Simulation summary

Mo<sub>7</sub>C<sub>2</sub> (molybdenum carbide) (space group P-3m1) / DFT (r2SCAN) / density: 9.39 g/cm³ / energy above competing phases: 236 meV/atom / cohesive energy: 5.92 eV/atom / states at Fermi level: 0.86 per eV per atom
NaTaO<sub>2</sub> (sodium tantalum oxide) (space group P6<sub>3</sub>/mmc) / DFT (r2SCAN) / density: 9.05 g/cm³ / energy above competing phases: 17 meV/atom / cohesive energy: 6.12 eV/atom
Y<sub>4</sub>O<sub>5</sub> (yttrium oxide) (space group P-3m1) / DFT (r2SCAN) / volume: 15.9 Å³ per atom
HfMo<sub>2</sub>O<sub>5</sub> (hafnium molybdenum oxide) (space group C2/m) / DFT (r2SCAN) (remark: the magnetic order is undecided) / magnetic moment: 0.07 μB per atom
TiVGa intermetallic (space group P6<sub>3</sub>/mmc) / DFT (PBEsol) / bulk modulus: 156 GPa
MgCuLiSiS<sub>4</sub> (space group I-4) / DFT (r2SCAN) / volume: 19.4 Å³ per atom
In<sub>3</sub>O<sub>5</sub> (indium oxide) (space group P-1) / DFT (r2SCAN) / density: 6.59 g/cm³ / energy above competing phases: 84 meV/atom / cohesive energy: 4.33 eV/atom
CrMnCeSrO<sub>6</sub> (space group Pc) / r2SCAN+U / formation energy: -2.88 eV per atom